At the PBE level, K2ReF4Cl2 [P4/mmm] (at 4.5 GPa) (remark: doubtful) shows a DOS near E$_F$ (about ±0.2 eV) of 0.415 states/eV per atom.
According to rigid-ion Morse (force field), MgZnO$_2$ [#166] has a G$_H$ of 106.7 GPa, an aggregate Young's modulus Y (VRH) of 267.1 GPa and a total-energy difference E − E_Cm of -95.27 meV/atom.
At the MACE-MPA-0+D3(BJ) (machine-learned potential) level, GaAlS$_3$ [#155] shows an E$_{form}$ of -0.89 eV per atom.
At the PBEsol level, inverse perovskite Ca$_3$PbO (remark: without LO-TO splitting) shows an ω$_{max}$(Γ) of 288 1/cm.